Task: estimate the HSE06 + SOC result for the MgSe0.875S0.125/InP0.4375As0.5625 interface, strained to CdS0.4375Se0.5625 (110) (remark: this method failed a lab check: barrier for electrons).
Answer: ΔEc (InP0.4375As0.5625 relative to MgSe0.875S0.125) -1.020 eV

Task: estimate the r2SCAN+rVV10 result for a Cd (0001) coating on PbO (001) (litharge type) (remark: this method failed a lab check: a work of adhesion's change between two substrates).
Answer: work of interfacial separation per unit area 0.33 J m⁻², work of adhesion (limited to the metal's work of cohesion) 0.33 J m⁻² and Young contact angle θY 106 °

Q: What does r2SCAN with HSE06 band edges give for a NbAl3 contact to SiGe (100) (remark: this method failed its lab check)?
A: The electron Schottky barrier is 0.45 eV and the hole Schottky barrier is 0.58 eV.

Q: What does r2SCAN+rVV10 give for Im-3m Li(110) on P-4m2 InGaP2(100) [zincblende (110)] (remark: this method failed a lab check: work of separation)?
A: The interface separation energy is 1.76 J m⁻².

Task: estimate the r2SCAN+rVV10 with HSE06 band edges result for Fm-3m Co2MnSi(111) on I4/mmm Ca4Sb2O(001) (remark: this method failed a lab check: a barrier's change between two metals on one substrate).
Answer: electron Schottky barrier 0.13 eV and hole Schottky barrier 1.24 eV

Q: What does r2SCAN with HSE06 band edges give for V3Ir on GaN(10-10) (remark: this method failed its lab check)?
A: The electron Schottky barrier is 0.53 eV and the hole Schottky barrier is 2.63 eV.

Task: estimate the r2SCAN+rVV10 result for hexagonal LaZn5 (11-21) on orthorhombic Cr3C (010).
Answer: interface separation energy 4.08 J m⁻², minimum interfacial distance 2.39 Å and work function difference (LaZn5 minus Cr3C) -1.05 eV

Q: What does r2SCAN+rVV10 give for tetragonal Mo2N (001) on orthorhombic SiSe2 (010)?
A: The minimum interfacial distance is 2.56 Å and the interfacial dipole shift is -1.24 eV.

Q: What does r2SCAN+rVV10 with HSE06 band edges give for monoclinic ScNbO4 (010) covered by cubic CaTe (100)?
A: The ΔEv (CaTe relative to ScNbO4) is 3.79 eV and the ΔEc (CaTe relative to ScNbO4) is 0.68 eV.

Task: estimate the r2SCAN+rVV10 with HSE06 band edges result for the CuZn (110)/1L-BiOI contact (remark: this method failed a lab check: a barrier's change between two contacts, against spectra).
Answer: hole Schottky barrier 2.367 eV

Task: estimate the r2SCAN+rVV10 result for a Mg (0001) coating on Ta2Si (101) (CuAl2 type).
Answer: work of interfacial separation per unit area 2.38 J m⁻², work of adhesion (limited to the metal's work of cohesion) 1.33 J m⁻², Young contact angle θY 0 ° and interfacial distance 2.08 Å

Q: What does r2SCAN+rVV10 with HSE06 band edges give for tetragonal CdSnP2 (100) covered by cubic PbS (100)?
A: The ΔEv (PbS relative to CdSnP2) is 1.27 eV.

Task: estimate the r2SCAN+rVV10 result for R-3c Ga2O3(0001) on Fm-3m Ni(111) (remark: this method missed its lab check).
Answer: out-of-plane static εr of the film 17.8

Q: What does r2SCAN+rVV10 with HSE06 band edges give for tetragonal AlGaAs2 (112) [zincblende (110)] covered by hexagonal MoS2 (0001)?
A: The ΔEv (MoS2 relative to AlGaAs2) is -0.23 eV and the ΔEc (MoS2 relative to AlGaAs2) is -0.53 eV.

Q: What does r2SCAN+rVV10 give for trigonal MgAl2C2 (0001) on cubic Li2Te (111)?
A: The interface separation energy is 0.46 J m⁻², the minimum interfacial distance is 2.40 Å and the interfacial dipole shift is 0.46 eV.

Task: estimate the r2SCAN with HSE06 band edges result for AlSb on amorphous ZrO2 (remark: a learned potential made the glass; doubtful).
Answer: hole Schottky barrier 4.204 eV